Calculated properties

amorphous Al₂O₃ surface at a coverage of 7.2 OH per nm², Si atom (bonded to 4 O) of intact adsorbed Si(OEt)4, coverage 0.45 per nm² by PBEsol ΔSCF on r2SCAN+rVV10 geometries (remark: not checked against measurements; one small patch, and a learned potential made the glass; the surface is metastable, as it has a lower form) => core-level Si 2p3/2 binding-energy shift (relative to Si bonded to 4 O in gaseous Si(OEt)4) 0.73 eV
reaction Hf(MeCp)(NH2)* → Hf(NH2)* + (MeCp)* on Hf/N-terminated HfN(100) by harmonic transition-state theory on RPBE//rev-vdW-DF2 => log10 of the forward rate constant in s⁻¹ at 200 °C -9.5, log10 of the forward rate constant in s⁻¹ at 300 °C -5.6, log10 of the forward rate constant in s⁻¹ at 400 °C -2.8, log10 of the site-normalized backward rate constant in s⁻¹ at unit coverages, 300 °C 8.2
3C-SiC in F4̄3m, #216, point defect F_C, net spin 1 μB at charge +2 and 0 μB at charge +1 by DD-r2SCAN (remark: other motions may carry the capture; one vibration describes it poorly; such barriers missed their lab check, and real ones can be far lower) => Marcus-theory energy barrier to electron capture, initial charge +2 0.08 eV
amorphous multicomponent oxide with In, Ga and Zn cations in a mole ratio of 1:2:1, Zn atom (bonded to 4 O; 2.53 Å from the defect) at interstitial H (charge -1; as a hydroxyl; nearest metals Zn at 2.5 Å, Zn at 2.5 Å, Ga at 2.6 Å, Ga at 2.6 Å and Ga at 2.9 Å) by r2SCAN (remark: not checked against measurements; a learned potential made the glass; metals trap two of the electrons, and in HSE06 such forms are almost never as stable as charge +1; includes a lasting rearrangement of the glass; without the cell's charged background, about 0.2 eV higher per unit of positive charge; with the core hole its sign may differ) => initial-state Zn 1s core-level binding energy shift relative to the Zn average in the defect-free film -0.18 eV, Zn 1s binding energy shift in the initial-state approximation, relative to the same atom without the defect -0.31 eV
InN, point defect K_In by DD-RSH-CAM (remark: an unsure finite-size correction; a charge may not be stable; a lower state may be missing; this method missed its lab check on levels) => ZPL energy for hole capture by the +3 charge state 0.18 eV, Franck-Condon shift dFC for capture of a hole by a center of charge +3 1.01 eV, mean phonon energy of the q → q + 1 hole-capture transition with q = +3 126 meV, classical hole capture barrier (q = +3) 0.17 eV
intergranular diffusion of Co along the Σ5 (310)[001] symmetrical tilt boundary in fcc Cu by r2SCAN (remark: this method missed its lab check) => migration energy of the substitutional cobalt–copper vacancy complex along [001] 0.66 eV, migration energy of the substitutional cobalt–copper vacancy complex along [13̄0] 0.83 eV, Em of the Co interstitial/interstitialcy along [001] 0.54 eV, Em of the Co interstitial/interstitialcy along [13̄0] 0.91 eV
(2×1) Si(100) with Cl on every dimer atom, one each, etch step (*Ge)2(*SiCl)SiCl + Cl(g) → (*Ge)(*SiCl)SiCl2 + *Ge• (Cl• breaking the Si-Ge back bond, from the Si side; Ge in place of two of the site's Si neighbours), 1.18 nm² cell by r2SCAN+rVV10 (remark: its electronic state is in doubt) => d(Si–Cl) of the new bond in the product 2.08 Å
gas-phase protolysis Ru(C2H5)Cp(CO)2 + CH3OH → Ru(CH3O)Cp(CO)2 + C2H6 by ωB97M-V//ωB97X-D3(BJ) (remark: this method missed its lab check on activation energies; part of the path wasn't followed, so the barrier may be higher) => relative enthalpy ΔH of the singlet TS in step 2 of 2 at 298 K (separated reactants as zero) 67.4 kJ/mol
rutile GeO₂, point defect Tc_Ge, charge 0, spin 3/2, about D2h symmetry, nucleus: Ge with 6 O at 1.86 to 1.91 Å, 3.46 Å from the atom with the most spin, mean of 4 alike by HSE06 => germanium-73 quadrupole coupling constant (QCC) 20.2 MHz, quadrupole asymmetry parameter 0.59, atomic spin population (Voronoi partitioning) 0.003 electrons, s contribution to the site's PAW-sphere spin magnetisation 0.001 electrons, spin-up minus spin-down p occupation in the atom's PAW sphere 0.002 electrons, d-orbital spin population in the atom's PAW sphere 0.001 electrons
hydrogen interstitial (H_i) in amorphous Sn-Zn oxide with Sn:Zn = 1:2, 154-atom sample no. 2 by r2SCAN (remark: a learned potential made the glass; not checked against measurements; the RPA puts such levels lower in energy; corrected for the glass's own relaxation) => (+1/-1) transition level below the conduction band minimum (most stable site for each charge state, hydride only for charge -1) -0.83 eV, CTL (+1/-1) depth from the CBM, most stable site at each charge -0.46 eV
thermal ALD of TiSi2 on Si/Ti-terminated C54-TiSi2(131) (axes a < b < c) from Ti(N(CH3)2)3Cp, then SiCl4, then H2, doses: 10 Pa for 2 s then 100 Pa for 10 s then 100 Pa for 10 s, with 5 s purges by a mean-field microkinetic model on RPBE//rev-vdW-DF2 (worse than guessing on published processes) (remark: this model missed its lab check; the precursor already loosens a ligand as it lands; the model has no sink for the precursor's carbon, so any that stays limits growth; saturation is unsure, as dense layers rebuild the surface; no growth of TiSi2; that may be false, as this functional puts deposition too far uphill) => net Si GPC at 400 °C 0.00 atoms/nm², net Ti GPC at 400 °C 0.00 atoms/nm²
solid Cr(C13H14)(CO)3 (C13H14 has SMILES C=CCC1=C(C)Cc2ccccc21), molecular crystal, space group P21/c, 4 formula units per primitive cell by r2SCAN+rVV10//rev-vdW-DF2 (remark: the same calculation in rev-vdW-DF2 missed its lab check on differences between like compounds) => static sublimation energy without vibrational contributions 136.1 kJ/mol, Δ_subH at 298 K (approximated by static Δ_subE − 2RT) 131.1 kJ/mol
W occupying an Al site at the coincidence-site-lattice Σ7 (321)[1̄11] symmetric tilt boundary in CsCl-type NiAl, one solute atom per 0.92 nm² by RPBE (remark: not checked against measurements) => segregation energy at the most stable site, relative to a substitutional site in bulk NiAl (negative = favorable segregation) -0.31 eV
diamond-cubic Ge in Fd-3m, Ga on Ge's site next to P on Ge's site, in its lowest form at each charge by HSE06 => formation energy relative to the unstrained crystal at -1.5% hydrostatic volume strain, defect charge 0 -30 meV, formation energy relative to the unstrained crystal at +1.5% hydrostatic volume strain, defect charge 0 28 meV, strain-induced change in formation energy of the defect in charge state 0, most favourable orientation, (001) biaxial strain of -2% -57 meV, strain-induced change in formation energy of the defect in charge state 0, most favourable orientation, (001) biaxial strain of +2% 45 meV, change in defect formation energy at -1% strain under uniaxial stress along [110] for charge state 0, most favorable orientation -13 meV, change in defect formation energy at +1% strain under uniaxial stress along [110] for charge state 0, most favorable orientation 12 meV
Zr in P6₃/mmc, #194, point defect La_Zr by PBEsol on r2SCAN geometries (remark: not checked against measurements) => dissolution energy of La, referenced to bulk La 0.68 eV
bilayer of GaSe-type GaInS2 (S-In-Ga-S from the bottom) on SnSe2 in AbC BaaB stacking, sites lettered from the bottom, anions in capitals, strained to a common lattice by optB86b-vdW (remark: not checked against measurements) => valence band maximum with respect to the top-surface vacuum level -5.724 eV, E_CBM w.r.t. the vacuum above the top surface -5.120 eV
Rh in Fm-3m, cleavage through a sheet of Zn on Rh sites in the (111) plane, 4.0 Zn per nm² or 1 per 4 primitive cells of the plane, neutral cell, cut between atomic planes 2.19 Å apart by r2SCAN+rVV10 on r2SCAN geometries (remark: not checked against measurements; r2SCAN probably overstates the clean faces' magnetism) => rigid ΔW_sep per Zn atom (doped minus pure crystal) -0.39 eV, rigid-block cohesive strength estimated at the separation of maximum traction in r2SCAN 35.1 GPa, relative change in maximum cleavage stress with respect to the pristine crystal, estimated at the separation where the r²SCAN traction peaks -5.4 %
pristine (001) facet of monoclinic-phase HfO₂, ordered monolayer of the phosphonic acid C6H6F9O3P (R-PO(OH)2 → RPO3H* + H*, R = 1H,1H,2H,2H-perfluorohexyl, H* on a surface anion), 3.79 molecules per nm², 1 per cell by r2SCAN+rVV10 on rev-vdW-DF2 geometries (remark: not checked against measurements; the surface may rebuild to a lower form) => average reaction energy per adsorbate (uncoated surface and gas as reference, negative = favourable) -4.38 eV
nitrogen vacancy with an added hydrogen atom near the interface of SiO₂ deposited on the polar faces of Al₀.₂₅Ga₀.₇₅N, 1.3 Å into the Al0.25Ga0.75N from interface 1, the metal face, (0001), of Al0.25Ga0.75N against SiO2 by HSE06 (remark: one site in one model; the passivant doesn't stay bonded at the defect; the defect moves or rebonds away from this site; its depth differs with its charge) => net spin magnetic moment in charge state +4 0.00 Bohr magnetons, shortest interatomic distance from the H atom to a bonded neighbour, O, charge state +4 0.980 Å, IAO charge on the hydrogen atom (q = +4) 0.42 e
(101) face of alpha-cristobalite SiO₂ carrying 4.9 hydroxyls per square nanometre as single silanols, C atom (in a molecule with no bond to the surface; bonded to 3 H and C; one of 8 alike) of intact adsorbed Hf(NEt2)4, coverage 0.61 per nm² by PBEsol ΔSCF on r2SCAN+rVV10 geometries (remark: not checked against measurements; at best metastable, as a reacted form is lower) => core-level C 1s binding-energy shift (relative to C bonded to 3 H and C in gaseous Hf(NEt2)4) 0.23 eV
the reaction SiHCl3* → SiCl3* + H* on Si-terminated CoSi2(111) precovered with 4.0 (Cp) per nm², 1.49 nm² cell by harmonic transition-state theory on optB88-vdW//rev-vdW-DF2 (remark: the same calculation in rev-vdW-DF2 missed its lab check on clean surfaces' barriers; the layer has a lower arrangement that the search missed; the barrier may be too low, as DFT didn't follow the whole path; may be too fast, as any rise to the separated fragments isn't counted) => log10 of the forward rate constant in s⁻¹ at 200 °C -2.2, log10 of the forward rate constant in s⁻¹ at 300 °C 0.4, log10 of the forward rate constant in s⁻¹ at 400 °C 2.3, log₁₀ of the reaction probability per gas-surface collision at 300 °C, without blocking by the layer -10.7
Hf-site Ga near the a-HfO₂/a-In₃GaZn₂O₈ interface, 5.8 Å into the amorphous HfO2 from interface 2, at a site bonded to 6 O by HSE06 (remark: one site in one model; this method missed its lab check) => isotropic part of the 17O hyperfine tensor at the atom with the largest spin, charge state 0 -50.0 MHz
wet-etch step in which aqueous HF₂⁻ breaks the Sc-O bond of the Sc₂O₃ cluster model Sc(OH)₂(H₂O)-OSc(OH)₂(H₂O), 3 further explicit waters, etchant at 1 mol/L, a path on which the metal first binds the new group by r2SCAN-D4/SMD//B3LYP-D4 (remark: this method missed its lab check; includes the metal's uptake of water; the metal may hold too few waters; forms with a further bridge, which can be much lower, were left out) => G_rel of the reactant complex (RC) at 25 °C, with the infinitely separated reactants set to zero -79.6 kJ/mol, Gibbs free energy change at 25 °C from the separated reactants to transition state 1 (Sc-F bond-forming step) -52.7 kJ/mol, Gibbs free energy of TS2 (Sc–F bond formation) relative to the separated reactants at 25 °C -87.1 kJ/mol, Gibbs free energy of TS3 (Sc-O bond cleavage) relative to the separated reactants at 25 °C -95.9 kJ/mol
SiH₂I₂* → SiHI₂* + H* over Ni-terminated δ-Ni₂Si(100) (axes b < a < c) in the presence of 13.4 Si per nm², 1.05 nm² cell by harmonic transition-state theory on optB88-vdW//rev-vdW-DF2 (remark: the same calculation in rev-vdW-DF2 missed its lab check on clean surfaces' barriers; the surface itself rearranges) => log10 of the forward rate constant in s⁻¹ at 200 °C 7.9, log10 of the forward rate constant in s⁻¹ at 300 °C 8.7, log10 of the forward rate constant in s⁻¹ at 400 °C 9.3, log10 of the site-normalized backward rate constant in s⁻¹ at unit coverages, 300 °C -2.4, log10 of the probability of reaction per surface impingement from the gas at 300 °C -2.0